orthorhombic In$_2$Ag$_2$Ba(001) in Pnma / r2SCAN / vacuum work function: 2.85 eV
tetragonal NbXe$_8$I$_7$F$_{56}$(100) in I4 / r2SCAN+rVV10 / γ$_{surf}$: 0.20 J m-2
tetragonal In$_2$Ru(100) in P4/mmm, slab: large / RPBE / RPBE-calculated fluorine adsorption energy ΔE_F*: -0.406 eV
tetragonal AlGa$_8$Be$_{15}$Cu$_8$Te$_{32}$ in P$\bar{4}$ / HSEsol / crystal density: 5.60 g/cm^3 / energy relative to the most stable decomposition products: 38 meV per atom
TiV3Al2C2 in P3m1 / r2SCAN / net spin moment: 0.00 μB per atom
ScSbTe3 in Pnma / HSE06 / calculated smallest direct gap: 1.18 eV
hexagonal Ga$_2$Fe$_6$B in P$\bar{6}$2m / r2SCAN / ΔH$_f$: -0.14 eV per atom
tetragonal BeMgTe$_2$ in I$\bar{4}$2d, interstitial cadmium / the study of a defect (r2SCAN+rVV10, against HSE06's band edges) / defect formation energy for a midgap Fermi level, minimized over the allowed atomic chemical potentials: 2.70 eV / interstitial formation energy at mid-gap (elemental reference): 2.59 eV
monoclinic CaHfP$_2$O$_8$ in C2/m / an optimally tuned hybrid (PBE-based, with a spin-orbit correction) / offset of the lowest direct gap above the band gap, calculated with the optimally tuned hybrid: 0.00 eV
orthorhombic Fe$_4$ZrSi$_2$ in Pnnm / r2SCAN / elastic shear modulus: 76 GPa / Young's modulus E: 194 GPa
Ca3MoO6 in R-3, interstitial Zn / r2SCAN, against HSE06's band edges / donor energy level below the bottom of the conduction band: 0.65 eV / depth ΔE of the deepest defect level from the closer of E$_c$ and E$_v$: 0.96 eV
tetragonal Zn$_2$SiTe$_4$ in I$\bar{4}$2m / HSE06 / net spin moment: 0.00 μB per atom
trigonal Ta$_3$TeI$_4$Br$_3$ in P3m1, without spin polarization / HSE06+D3 / calculated smallest direct gap: 1.27 eV / crystal density: 7.63 g/cm^3
RuB4 in Pmmn, (001) surface / r2SCAN+rVV10 / γ$_{surf}$: 2.68 J m-2
orthorhombic CuMnAs in Pnma / HSE06 / calculated smallest direct gap: 0.64 eV
Y7Zr8VN16 in P-1 / r2SCAN / largest atomic magnetic moment: 1.98 μB / J$_s$: 0.00 T / absolute spin polarisation at the Fermi level: 0.00 % / E(lowest non-FM order) − E(FM): -17.3 meV per magnetic atom
Rb3TaO4 in Pnma / HSE06 / calculated band gap: 5.16 eV
cubic Ca$_4$LiB$_3$N$_6$ in Im$\bar{3}$m / r2SCAN / E$_b$ (hydrogenic donor): 42.7 meV / a$_B$* of a hydrogen-like donor: 12.4 Å / static permittivity ε$_s$ in the screened Coulomb potential of a point charge: 13.5
orthorhombic Ti$_4$SiN$_2$ in Cmcm / r2SCANh / net spin moment: 0.00 μB per atom
monoclinic Al$_{31}$MoSb$_8$As$_{24}$ in Cm / HSEsol / V/N: 24.1 Å3/atom
tetragonal ZrPbO$_4$(001) in I4$_1$/a / r2SCAN / γ$_{surf}$: 1.00 J m-2
cubic Ru$_2$ScSi in Fm$\bar{3}$m / r2SCAN / crystal density: 8.13 g/cm^3 / cohesion energy: 6.03 eV per atom / density of states at the Fermi energy: 0.854 per eV per atom
Na2ZnAlF7 in Imma / HSE06 / calculated band gap: 7.38 eV
2H-barium nickel trioxide in P6_3/mmc, no. 194 / r2SCAN+U+rVV10, without spin-orbit coupling, over all directions / electron effective mass m*: 2.02 mₑ